Simulation summary

We ran r2SCAN on ZrTi₃Fe₂ (P4/mmm) and found that its magnetization is 0.048 T and its P(EF) is -1 %.